Computed values

Hf6AlP2 (Fddd)
functional: r2SCAN+rVV10
ρ: 11.69 g cm⁻³
energy relative to competing phases: -5 meV atom⁻¹
cohesive energy Ec: 6.54 eV atom⁻¹
density of states at the Fermi level: 0.30 per eV per atom